Simulation summary

compound, case, method, remark, result
unsupported (100) nanosheet comprising 8 cationic layers of t-ZrO2 (P42/nmc), "3 adsorbed H2O per face per 37 Å² surface unit cell, indices based on a 3.6 × 3.6 × 5.2 Å unit cell", PBEsol on r2SCAN+rVV10 geometries, not checked against measurements, ΔE vs. bulk m-phase (P21/c) and free H2O at 0 K 2.6 meV per cation; ΔE_bulk of the parent phase relative to the m-phase (P21/c) 78.7 meV per cation
vacuum-separated Hf0.5Zr0.5O2 (010) slab containing 6 cation layers and constructed from the monoclinic structure (space group P21/c), "Hf/Zr alternating plane by plane, after adsorption of 4 H2O per side per 27 Å² cell", PBEsol on r2SCAN+rVV10 geometries, not checked against measurements, ΔE vs. bulk m-phase (P21/c) and free H2O at 0 K -308.7 meV per cation
a free-standing (111) film of 8 cation layers cut from monoclinic (P21/c) HfO2, with 4 H2O taken up on each face per 49 Å² cell, r2SCAN+rVV10, not checked against measurements, ΔE vs. bulk m-phase (P21/c) and free H2O at 0 K -29.5 meV per cation